HSE06 ΔSCF gives a Si atom (bonded to 2 O at 1.61 to 1.68 Å, 1 N at 1.80 Å and 1 Si at 2.48 Å; 1.4 Å from the defect's centre; 0.8 Å into the amorphous SiO2 from the interface) at an O vacancy (charge 0; 1.4 Å into the amorphous SiO2 from the interface) in a stack of SiO2/GaN(1-100) (remark: atoms' shifts narrowly missed their lab check; one small model of the interface; the frozen core made Si's shifts 12% too large in test molecules) a Si 2p core-level shift relative to the same atom in the defect-free structure of -0.59 eV.
rev-vdW-DF2 gives Ag_Ti defect at a depth of 1.0 Å in Si-terminated C49-TiSi2(021) (a < c < b, off-site Ag after relaxation) (remark: the real surface would probably be partly covered by its own adatoms) a vertical position of Ag above the clean surface's outermost atoms of 0.37 Å, an off-site relaxation distance of silver of 1.70 Å, a shortest d(Ag–Si) of 2.49 Å, a Bader charge of the silver atom of -0.18 e and a Δr_max (host atoms) of 0.48 Å.
rev-vdW-DF2 predicts that an ordered monolayer of the carboxylic acid C12H22O2 (R-COOH → RCOO* + H*, R = undec-10-enyl, H* on a surface anion) on bare monoclinic HfO2(001) (2.53 molecules per nm², 2 per cell) (remark: this kind of calculation missed its lab check; such tilts were far too large; includes a rearrangement of the surface) has a mean θ_tilt (tail axis to surface normal) of 63.5 °.
r2SCAN molecular dynamics gives one impact of a neutral 25 eV Ar atom on reconstructed, unterminated β-Si3N4(0001) slab (incident along the surface normal, impact point 0.1 Å from the centre of the widest gap among the topmost atoms, path 0.24 Å from N at 1.7 Å below the top and 1.54 Å from Si at 1.9 Å below the top, substrate at 0 K, depths relative to the highest host atom, positive downward) (remark: one trajectory, not a mean) a projectile depth position (t = 1.2 fs) of -1.67 Å, a projectile depth position (t = 7.1 fs) of -1.02 Å, a projectile depth position (t = 13.1 fs) of -0.37 Å, a projectile depth position (t = 20 fs) of 0.26 Å, a projectile depth position (t = 21.6 fs) of 0.38 Å and a projectile depth position (t = 34.4 fs) of 0.88 Å.
PBEsol on HSE06 geometries predicts that a substitutional Mn impurity at the Ti site (Mn_Ti) in rutile TiO2 (charge 0, spin 3/2, about D2h symmetry, nucleus: Mn with 6 O at 1.90 to 1.93 Å, part of the defect and with the most spin) (remark: not checked against measurements) has a nuclear quadrupole coupling constant of ⁵⁵Mn of 11.8 MHz.
r2SCAN+rVV10 predicts that a single Mn adatom on W(110) under 3% of biaxial tension (remark: this method missed its lab check on metal adatoms; functionals disagree on its spin) has an atomic adsorption energy with respect to the isolated atom (negative means binding) of -3.610 eV.
HSE06 on r2SCAN geometries gives an O atom (neighbours Ga at 1.80 Å (which has 4 O), Zn at 1.96 Å (2 O), In at 2.07 Å (6 O); 2.76 Å from the defect) at an O vacancy with one H 2.4 Å away (charge -1; as H on metal; the missing O was bonded to 1 Ga and 2 Zn; the metals nearest to the vacant site are Zn at 1.5 Å, Ga at 1.6 Å, Zn at 1.6 Å, Zn at 3.5 Å and Ga at 3.6 Å) in InGaZnO4 (amorphous, low density, 5.24 g/cm³) (remark: such values missed their lab check; a learned potential made the glass; metals trap two of the electrons, and in HSE06 such forms are almost never as stable as charge +1) a ¹⁷O quadrupole coupling constant (C_Q) of 5.23 MHz and a ηQ of 0.60.
r2SCAN with half a core hole predicts that an O atom (neighbours Ga at 1.83 Å (which has 4 O), Ga at 1.90 Å (4 O), In at 2.13 Å (6 O)) in non-crystalline In-Ga oxide of metal composition In:Ga = 1:1 (no defects, quench #6, broadening = 1 eV, energy calibrated to expt. ZnO peak) (remark: not checked against measurements; a learned potential made the glass) has a σ_peak (O K-edge absorption, 1st of 2 peaks) of 1.30 Mb and an O K-edge XAS peak cross-section (peak 2 of 2) of 0.59 Mb.
r2SCAN on HSE06 geometries gives the complex formed by a substitutional vanadium impurity at the Si site and a substitutional Be impurity at the Si site in 4H-SiC (4H polytype, charge -2, spin 1/2, on the hexagonal site of Si and the quasi-cubic site of Si, about Cs symmetry, nucleus: Si with 4 C at 1.85 to 1.89 Å, 2.96 Å from the atom with the most spin, mean of 2 alike) a N↑ − N↓ in the atom's Voronoi cell of 0.008 electrons.
r2SCAN+rVV10 gives the reaction O-Ni(C5H5)* + H2 → O-NiH* + CpH (co-reactant's ligand exchange; following O-H* + NiCp2 → O-Ni(C5H5)* + CpH; the grafted Ni is bonded to one O of the surface) on α-cristobalite SiO2(101) with 4.9 single Si-OH groups per nm² (1.63 nm² surface cell) a d(Ni-H) of the new bond, product of 1.52 Å.
r2SCAN ΔSCF on r2SCAN+rVV10 geometries predicts that a C atom (in CH3In; bonded to 3 H and In) of reacted InMe3 (split into CH3In (on Ta) and 2 × CH3 (on Ta)) on clean (110) surface of tantalum (areal coverage of 0.81 per square nanometer) (remark: not checked against measurements; other products may be lower) has an initial-state part of the C 1s shift (relative to C bonded to 3 H and In in gaseous InMe3, after adding the adsorbate-free surface's work function) of 1.17 eV.
HSE06-D3(BJ)//r2SCAN+rVV10 predicts that the reaction H* + H* → H2(g) (recombinative desorption) at two neighbouring top atoms (N-H and N-H) on H-covered (000-1) surface of InN (fractional H surface coverage 0.75, slab supercell with 1.30 nm² surface area per side) (remark: r2SCAN+rVV10 missed its lab check on barriers; a spin crossing wasn't calculated; its electronic state is in doubt) has a ΔE‡_rev (adsorbed products) of 0.18 eV.
r2SCAN gives a substitutional Zn impurity at the Al site (Zn_Al) in MgAl2O4 spinel (space group Fd-3m) an unpaired electron count at charge 0 of 1 and an unpaired electron count at charge -1 of 0.0.
LDA on r2SCAN+rVV10 geometries gives substitutional N_O defect at the (010) 180° domain wall of Pca2_1 Hf0.5Zr0.5O2 (tetragonal distortion in phase across the boundary, polar layers not offset, cation planes alternating along the c axis, net charge -1, defect at nonpolar parent coordinates (0.25, 0.25, 0.25), O site of coordination number 4, 53 Å² of boundary per defect, boundary motion with O confined to its cation tetrahedron) (remark: not checked against measurements; uncorrected for its images' field, which can attract the wall; may be far too low, as this method favours a form midway through the step) an Eb (wall step through the defect, easier direction) of 0.080 eV and a barrier to the wall stepping through the defect in the less favourable direction of 0.300 eV.
r2SCAN predicts that an O atom (bonded to 4 Ga; to 3 Ga without the defect; 2.91 Å from the defect) at an O vacancy (charge 0; the missing O was bonded to 3 Ga; nearest metals Ga at 1.5 Å, Ga at 1.6 Å, Ga at 2.3 Å, Ga at 3.4 Å and Ga at 3.4 Å) in amorphous Ga-Zn oxide (Ga:Zn = 5:1) (remark: such values missed their lab check; a learned potential made the glass) has a ¹⁷O quadrupole coupling constant (C_Q) of 3.21 MHz and a ηQ of 0.39.
PBEsol gives the band of the antisymmetric C-H stretch of CH3 bonded to Si (2 modes per cell) at the reacting site after the step SiH3CH3(g) → SiH2CH3* + H* (at the two atoms of one dimer (bare Si and bare Si)) on clean Si0.25Ge0.75(001)-2×1 (2.5 nm² cell) (remark: the product may have lower forms) a mean length of the bonds involved in the stretch of 1.103 Å.
r2SCAN+rVV10//rev-vdW-DF2 gives Ru(chd)(CO)3 adsorbed on Ru(10-15) (chd: 1,3-cyclohexadiene) (remark: the same calculation in rev-vdW-DF2 missed its lab check; some starts fell apart, so it may be short-lived) an adsorption energy, with more negative values meaning stronger binding of -5.06 eV and a formation energy referenced to solid Ru and gas-phase CH4, H2O and H2 of 8.53 eV.
HSE06-D3(BJ)//r2SCAN+rVV10 predicts that the reaction ScI2* + F* → Sc vacancy + ScFI2(g) at a top Sc atom (originally bonded to 5 F) on fivefold site on the (100) surface of ScF3 (1.62 nm² surface cell) (remark: not checked against measurements; a state may be metastable; includes a rearrangement of the surface; the vacancy's form may be peculiar to r2SCAN+rVV10) has an etch product desorption energy of 6.10 eV.
PBE0-D3(BJ)//ωB97X-D3(BJ) gives the gas-phase abstraction Rh(EtCp)(chd) + CH3 → Rh(cyclo[C(CHCH3)CHCHCHCH])(chd) + CH4 (chd: 1,3-cyclohexadiene) (remark: the same calculation in ωB97M-V missed its lab check on transition metals' reaction enthalpies) an enthalpy of reaction at 298 K of -71.7 kJ mol⁻¹.
RPBE predicts that Nb migration by the vacancy mechanism in Ni (space group Fm-3m) (path: the lowest for long-range travel, on Ni's site, paired with a vacancy of Ni) has an activation barrier for hopping of 1.01 eV.
r2SCAN+rVV10 predicts that H-terminated Ge(111) (one H per top Ge atom) with 2.4 H per nm² replaced by F (1.25 nm² surface cell) has an average Bader charge on added F atoms coordinated to 1 Ge of -0.72 e and a mean F-Ge bond length for added F bonded to 1 Ge of 1.762 Å.
rev-vdW-DF2 gives S-substitutional Sb in freestanding ML GaS (remark: such values missed their lab check) an ε(+1/0) − Ev of -0.15 eV, an Ec − ε(+1/0) of 2.58 eV, an ε(+1/0) vs. vacuum of -6.59 eV, an ε(0/-1) − Ev of 0.83 eV, an Ec − ε(0/-1) of 1.60 eV and an ε(0/-1) vs. vacuum of -5.62 eV.
r2SCAN-D4/SMD//B3LYP-D4 gives Y-O bond breaking by F⁻(aq) in Y2O3 modeled as an Y(OH)2(H2O)-OY(OH)2(H2O) cluster (3 additional explicit H₂O, etchant at 1 mol L⁻¹, path starting with binding of the new group at the metal center) (remark: this method missed its lab check; in ωB97M-V/SMD it lies below a neighboring minimum, so is no barrier from that side; includes the metal's uptake of water; the metal may hold too few waters; forms with a further bridge, which can be much lower, were left out) a G_rel of transition state 2 (H transfer and Y–O bond rupture, 25 °C, zero at the isolated reactants) of -55.7 kJ mol⁻¹.
HSE06 on r2SCAN geometries predicts that a Ga atom (bonded to 4 O; 3.51 Å from the defect) at interstitial H (charge -1; as H on metal; nearest metals Zn at 1.6 Å, Zn at 1.8 Å, Ga at 3.1 Å, Ga at 3.1 Å and Zn at 3.3 Å) in non-crystalline Ga-Zn oxide of metal composition Ga:Zn = 1:1 (remark: such values missed their lab check; a learned potential made the glass; usually not the lowest form at this charge) has a ⁷¹Ga C_Q of -18.2 MHz.
rev-vdW-DF2 predicts that the dissociation of adsorbed C2H2 into adsorbed CHC and H on Mo/Si-terminated tetragonal MoSi2(110) (remark: this method missed its lab check) has a forward barrier Ea,fwd, referenced to the adsorbed reactant of 1.83 eV and a saddle-point energy with respect to the gaseous reactant of -1.29 eV.
PBEsol predicts that the band of the antisymmetric Hf-Cl stretch of Cl bonded to Hf and Rh (one mode per cell) at the reacting site after the step HfCl4 → HfCl3* + Cl* on bare Rh(111) (1.0 nm² cell) (remark: not checked against measurements; the product may have lower forms) has an out-of-plane IR intensity per cell of 0.6 km/mol.
ωB97M-V//ωB97X-D3(BJ) predicts that the gas-phase dissociative ionization e⁻ + Si(OMe)3(dmp) → Si(OMe)3⁺ + dmp + 2 e⁻ (dmp: 3-dimethylaminopropyl) (remark: not checked against measurements) has a thermochemical onset at 0 K of 10.09 eV.
r2SCAN+rVV10 predicts that rocksalt-structured AlN with 4.17% of its cation sites taken by Sr and 4.17% by Ge (0 GPa, Al44Sr2Ge2N48 quasirandom supercell, single configuration) (remark: not checked against measurements) has a lattice constant a of 4.105 Å.
ωB97M-V//ωB97X-D3(BJ) predicts that the gas-phase dissociation NiMe2(tmeda) → NiMe(tmeda) + CH3 (tmeda: tetramethylethylenediamine) (remark: not checked against measurements) has an energy required to break the bond at T = 0 K of 1.91 eV.
r2SCAN predicts that Pt on N's site in NbN (space group P-6m2) has a net Bader charge of platinum of -1.10 e, a local magnetic moment on Pt of 0 μ_B, a relaxation volume ΔV_rel of 17.6 Å³, a shortest Pt-Nb interatomic distance of 2.42 Å and a shortest Pt-N interatomic distance of 2.95 Å.
r2SCAN gives vacancy-mediated Rh diffusion in NbSi2 (space group P6222) (substituting for Si, as a complex with a vacant Si site) a Bader charge on Rh in the most stable configuration of -0.78 e, a magnetic moment of the rhodium atom in the minimum-energy configuration of 0 μ_B, a defect relaxation volume in the ground state of 0.1 Å³, a shortest Rh-Si distance in the lowest-energy state of 2.51 Å and a shortest Rh-Nb distance in the lowest-energy state of 2.58 Å.
TASK on r2SCAN geometries gives InAlP2:S (space group P-4m2) with S substituting 1.56% of P, [S_P] = 3.4×10²⁰ cm⁻³ (ordered alloy, periodic dopants in charge state q = 0, undoped lattice parameters from r2SCAN, w/o SOC) (remark: not checked against measurements) a height of the conduction valley at 0.21 of the Γ-to-Z distance above the conduction band minimum in the pristine host of 0.109 eV, a doping-induced change in the energy of the conduction valley at 0.21 of the way along Γ→Z relative to the CBM of -0.001 eV, an Ec(R) − E_CBM in the undoped host of 0.103 eV and a change on doping in the energy of the conduction valley at R relative to the band edge of 0.014 eV.